Formula, Case, Functional, Remark, Change in adsorption energy relative to the clean surface (positive = weaker binding) [eV]
HCO/Ru(10-15) precovered with dmpd at a density of 1.2 nm⁻², "1.69 nm² cell, dmpd: 2,4-dimethylpentadienyl", rev-vdW-DF2, this method missed its lab check on clean surfaces; the clean surface's cell may differ in width, -0.03
atomic H adsorbed on Mo(321) precovered with 1.8 acac per nm², "1.67 nm² cell, acac: acetylacetonate", r2SCAN+rVV10//rev-vdW-DF2, the same calculation in rev-vdW-DF2 missed its lab check on clean surfaces; the layer has a lower arrangement that the search missed; the clean surface's cell may differ in width, -0.21
Rh(MeCp) adsorbed on Rh(211) precovered with 5.6 O per nm², 1.07 nm² cell, rev-vdW-DF2, "this method missed its lab check on clean surfaces; an adsorbate's ring lies on the surface, and has nearly left its metal; the search may have missed a lower arrangement of the layer; it binds differently on the clean surface", 0.59
MoF5 adsorbed on the Si-terminated Mo3Si(110) surface precovered with 17.7 Si atoms/nm², periodic surface cell of 1.35 square nanometres, RPBE//rev-vdW-DF2, the same calculation in rev-vdW-DF2 missed its lab check on clean surfaces; the surface itself rearranges; an adsorbed state may be short-lived; the search may have missed a lower arrangement of the layer, 0.80
SiHI2 adsorbed on Co/Si-terminated CoSi(100) precovered with 0.6 iPr-dad per nm², "1.56 nm² cell, iPr-dad: 1,4-diisopropyl-1,4-diazabutadiene", rev-vdW-DF2, this method missed its lab check on clean surfaces; an adsorbed state may be short-lived; the clean surface's cell may differ in width, -0.08
CH3(ads) on Ir(111) at a preadsorbed hfac coverage of 1.9 nm⁻², "1.61 nm² cell, hfac: hexafluoroacetylacetonate", optB88-vdW//rev-vdW-DF2, the same calculation in rev-vdW-DF2 missed its lab check on clean surfaces; the clean surface's cell may differ in width, 0.10
"RuCl2(CO)3(ads) on RuAl(100) (Al-term., 5.6 CH3/nm² preadsorbed)", periodic surface cell of 1.07 square nanometres, rev-vdW-DF2, "this method missed its lab check on clean surfaces; the layer rearranges into a higher form than its reference, and a lower one may exist; an adsorbed state may be short-lived; it may split as it lands; it binds differently on the clean surface", 1.72
Al(CH3)2Cl adsorbed on Al-terminated θ-CuAl2(001) precovered with 2.2 Me-amd per nm², "1.83 nm² cell, Me-amd: N,N'-dimethylacetamidinate", rev-vdW-DF2, this method missed its lab check on clean surfaces; the layer rearranges into a lower form than its reference; the clean surface's cell may differ in width, -0.19